Calculated properties

Crystal & System & Functional & Remark & Result \\
\hline
Be,O-codoped wurtzite Al$_{0.67}$Sc$_{0.33}$N with 2.08% of the cation sites occupied by Be and 2.08% of the anion sites by O & stress-free, one quasi-random Al31Sc16BeN47O cell, lowest unconstrained path found for polarization reversal in 48 formula units & HSE06 on r2SCAN+rVV10 geometries & - & theoretical band gap (at the transition state) 3.99 eV \\
antipolar orthorhombic HfO$_{2}$ (space group Pbca) in which yttrium and gadolinium substitute for 3.12% and 3.12% of the cations, respectively, and 1.56% of the oxygen sites are left empty to compensate & stress-free, one quasi-random Hf30YGdO63 cell & DFT (LDA) & not checked against measurements; 4f levels left out & theoretical band gap (counting any defect levels) 3.47 eV \\
an antiparallel bilayer of MoSi2N4 in AbBcBbA BaAcAaB stacking & sites lettered from the bottom, anions in capitals & rev-vdW-DF2 & not checked against measurements & theoretical band gap 1.70 eV \\
t-PbTiO$_{3}$, 180° domain wall, (100) wall plane & with a and b clamped to SrTiO3 & HSE06 on r2SCAN+rVV10 geometries & not checked against measurements & theoretical band gap (of a single domain, on the supercell's k-mesh) 2.90 eV; theoretical band gap (with the walls, on the supercell's k-mesh) 2.97 eV; valence band maximum referenced to the monodomain VBM -0.05 eV; change in conduction band minimum from the single-domain value 0.02 eV \\
4-formula-unit SrTiO$_{3}$ perovskite supercell with 1 Ba substituted for Sr & (001) film at 0% biaxial strain, space group Pm & DD-PBE0 on r2SCAN+rVV10 geometries & not checked against measurements; for one orientation of the dopants & theoretical band gap 3.45 eV \\
sphalerite-type AlN with Mg and Si occupying 4.17% and 4.17% of the cation sublattice, respectively & stress-free, one quasi-random Al44Mg2Si2N48 cell & r2SCAN+rVV10 & the same calculation in HSE06 missed its lab check & theoretical band gap (counting any defect levels) 2.89 eV \\
wz-GaN with a cation-site Yb concentration of 25% & stress-free, one quasi-random Ga36Yb12N48 cell & DFT-HSE06 & this method missed its lab check; 4f levels left out & theoretical band gap (counting any defect levels) 3.12 eV \\
cubic rocksalt (B1) Al$_{0.67}$Sc$_{0.33}$N with magnesium and hafnium substituting 8.33% and 8.33% of the cations, respectively & stress-free, one quasi-random Al24Sc16Hf4Mg4N48 cell & HSE06 on r2SCAN+rVV10 geometries & this method missed its lab check & theoretical band gap (counting any defect levels) 1.99 eV \\